First-principles data

r2SCAN gives potassium tantalum oxide (space group #221) (cubic perovskite phase, loaded in tension along [111] under uniaxial-stress conditions) (remark: run without spin, though a magnetic state lies lower at the highest stress; past the first instability in r2SCAN) a minimum phonon frequency over q-points commensurate with a small supercell at a tensile strain of 42.5% (excluding acoustic modes at Γ, imaginary given as negative) of -22.05 THz.
harmonic transition-state theory on rev-vdW-DF2 gives the reaction HCOOH* → HCOO* + H* on Ru(0001) precovered with 1.3 cod per nm² (1.59 nm² cell, cod: 1,5-cyclooctadiene) (remark: this method missed its lab check on clean surfaces' barriers; any barrier to entering the layer is left out) a log10 of the unblocked reaction probability per gas-surface encounter at 300 °C (no blocking by the layer) of 0.0.
PBEsol (partly with r2SCAN force constants) + T-matrix predicts that substitutional cobalt in cubic diamond (carbon) (charge state -2, 3 unpaired electrons) (remark: not checked against measurements; leaves out scattering by the defect's spin or reorientation; from a small supercell, whose images affect the defect strongly) has a lowest resonant phonon-scattering frequency, sharp or broad, from the scattering phase shifts of 7.9 THz.
LDA gives zinc blende AlN with Si on 2.08% of the cation sites and C on 2.08% of the anion sites (stress-free, one quasi-random Al47SiCN47 cell) (remark: not checked against measurements) an E − Ewz of 44.6 meV per formula unit.
RPBE predicts that diffusion of the interstitial H along the coincidence interface of Al-terminated θ-CuAl2(001) with N-terminated WC-type TaN(0001) (3:15 surface unit cells, twist angle 15°, in-plane strain in TaN of 0.1% and -3.7%) (remark: the same calculation in r2SCAN missed its lab check; an idealized interface) has a diffusion barrier along [010] of 0.79 eV, a diffusion barrier along [-100] of 0.79 eV, a lowest activation energy for migration along the boundary minus that in the bulk of 0.67 eV and a migration barrier in the easiest direction minus the bulk's, plus the segregation energy of 0.23 eV.
BEEF-vdW on rev-vdW-DF2 geometries predicts that an ordered monolayer of the carboxylic acid C9H18O2 (R-COOH → RCOO* + ½ H2, R = octyl) on bare Cu(110) (5.58 molecules per nm², 1 per cell) (remark: not checked against measurements) has a surface work function prior to functionalisation of 4.64 eV.
PBEsol (partly with r2SCAN force constants) + T-matrix and Boltzmann transport gives the boron interstitial in IGZO (space group #160) (orientationally averaged, ordered configuration, 1×10²⁰ cm⁻³ defects in the +3 charge state, without scattering by free carriers) (remark: the same calculation in r2SCAN missed its lab check on dopants that give free carriers; the defect's scattering is probably a little low; the real, disordered material conducts heat much less well) a phonon heat conductivity at a temperature of 200 K of 18.4 W m⁻¹ K⁻¹, a phonon heat conductivity at a temperature of 400 K of 10.0 W m⁻¹ K⁻¹ and a phonon heat conductivity at a temperature of 600 K of 7.14 W m⁻¹ K⁻¹.
r2SCAN ΔSCF on r2SCAN+rVV10 geometries predicts that a C atom (bonded to 3 H and C; 1.9 Å above the adsorbate-free surface's top heavy atom) of intact adsorbed Si(OEt)4 on bare β-Si3N4(0001) (coverage 0.67 per nm²) (remark: its lab check passed, but had no case like this; the surface is metastable, as it has a lower form; partly dissociated, with a bond stretched by over 18%) has a C 1s binding energy (referenced to the vacuum level of the adsorbate-free surface, calibrated to one measured line) of 291.01 eV.
HSE06 on r2SCAN geometries gives an O atom (bonded to 3 Ga; 2.53 Å from the defect) at interstitial H (charge -1; as a hydroxyl; nearest metals Ga at 2.4 Å, Ga at 2.4 Å, Ga at 2.6 Å, Ga at 2.9 Å and Ga at 3.0 Å) in amorphous GaZnO_x (Ga/Zn = 2/1) (remark: such values missed their lab check; a learned potential made the glass; metals trap two of the electrons; includes a lasting rearrangement of the glass) a ¹⁷O QCC (C_Q) of 5.85 MHz.
r2SCAN+rVV10 predicts that the reaction Si-O + HBr → Si-Br + H-O of one molecule with one Si-O bond in Si4O5N2 (amorphous) (representative scissile bond of 1.61 Å, attacked Si center bearing 3 O and 1 N, departing O 2-fold coordinated by Si with a bond angle of 149°) (remark: a learned potential made the glass; the attacked bond doesn't fully break) has a zero-point energy (ZPE) contribution to the transition state energy, referenced to the isolated molecule and the empty glass of 0.14 eV and a zero-point vibrational energy correction to the reaction energy (isolated molecule and bare glass as reactants) of 0.15 eV.
r2SCAN+rVV10 gives a freestanding (001)-oriented monoclinic HfO2 (P21/c) thin film with a thickness of 6 cation layers (2×1 surface cell, unpassivated surfaces, 1 Be_Hf and 1 V_O per 53 Å² supercell, dopants in the first (outermost) cation layer) (remark: not checked against measurements; the k-mesh can miss a band edge) an ionization potential (IP) at the face nearest the dopants of 7.11 eV, an ionization energy at the surface far from the dopants of 7.30 eV, an EEA at the dopant-side face of 3.02 eV, an electron affinity χ on the far side of the film of 3.22 eV and a computed VBM–CBM gap (counting any surface states) of 4.08 eV.
r2SCAN-D4//ωB97X-D3(BJ) gives the gas-phase reaction Ru(cyclo[CHCHCHCHN])(EtCp) + Si(OH)3(Si(OH)3) → Ru(Si(OH)3)(EtCp) + Si(OH)3(cyclo[NCHCHCHCH]) (second reactant: a molecular model of an oxygen vacancy, which is an Si-Si bond; surface modeled: silica) (remark: not checked against measurements; the new group bends back onto the metal, which a surface may not allow) a ΔrH(298 K) of 131.6 kJ mol⁻¹.
PBEsol ΔSCF on r2SCAN+rVV10 geometries gives a Hf atom (in C6H18HfN3; bonded to 3 N, and to 3 Pt of the surface) of the adsorbed product of the step Hf(NMe2)4 → Hf(NMe2)3* + NMe2* on bare Pt(111) (coverage 0.94 per nm²) (remark: its lab check passed, but had no case like this; the program warned about the relaxation's electronic state; its calibration, in a metal, may not carry over; the product may have lower forms; less sure for a transition metal in a compound) a Hf 4f7/2 binding energy (referenced to the Fermi level, calibrated to one measured line) of 14.78 eV.
r2SCAN gives a free-standing [0001] nanowire (d = 0.82 nm) of vanadium disilicide (space group #180) (longitudinal transport at 300 K, one 27-atom V9Si18 unit per period, from projections onto atom-centered spheres) (remark: magnetic here, unlike the bulk, perhaps spuriously) a ballistic conductance fraction at undercoordinated sites of 82.0 %.
LAK ΔSCF on r2SCAN geometries predicts that a metal with a share of the trapped electrons at interstitial H (charge -1; with two electrons trapped on metals) in amorphous GaZnO_x (Ga/Zn = 5/1) (remark: not checked against measurements; a learned potential made the glass; without the cell's charged background, about 0.2 eV higher per unit of positive charge; some sites may ionize in a larger cell; most sites include a lasting rearrangement of the glass) has a mean Zn 2p core-level binding-energy shift over 9 Zn sites (relative to the Zn mean in the defect-free film) of -0.13 eV, a minimum Zn 2p core-level binding-energy shift over 9 Zn sites (relative to the Zn mean in the defect-free film) of -0.74 eV and a highest zinc 2p binding-energy shift among the 9 sites occupied by zinc, with that element's mean in the defect-free film taken as zero of 0.77 eV.
harmonic transition-state theory on rev-vdW-DF2 predicts that the reaction HfHCp(NH)* → HfCp(NH)* + H* on Hf/N-terminated HfN(100) (remark: this method missed its lab check on barriers) has a log10 of the rate constant of the forward reaction in s⁻¹ at 200 °C of 1.1, a log10 of the rate constant of the forward reaction in s⁻¹ at 300 °C of 3.3, a log10 of the rate constant of the forward reaction in s⁻¹ at 400 °C of 4.8 and a 300 °C reverse rate constant per site at unit coverages, log10(k/s⁻¹) of 9.3.